First-principles data

r2SCAN predicts that an O atom (bonded to 2 Ga and 1 Zn; 3.31 Å from the defect) at interstitial H (charge -1; as H on metal; nearest metals Ga at 1.6 Å, Zn at 1.9 Å, Ga at 3.0 Å, Ga at 3.2 Å and Ga at 3.2 Å) in amorphous Ga-Zn oxide (Ga:Zn = 5:1) (remark: such values missed their lab check; a learned potential made the glass; usually not the lowest form at this charge) has a C_Q (e²qQ/h) of ¹⁷O of 5.71 MHz and a quadrupolar asymmetry of 0.15.
HSE06 on r²SCAN geometries predicts that an O atom (bonded to 4 In; 3.91 Å from the defect) at interstitial H (charge -1; as a hydroxyl; nearest metals In at 2.5 Å, In at 2.5 Å, Zn at 2.5 Å, In at 2.8 Å and In at 3.0 Å) in amorphous In-Ga-Zn-O (In:Ga:Zn = 4:1:1) (remark: such values missed their lab check; a learned potential made the glass; metals trap two of the electrons, and in HSE06 such forms are almost never as stable as charge +1; includes a lasting rearrangement of the glass) has a C_Q (e²qQ/h) of ¹⁷O of 2.15 MHz.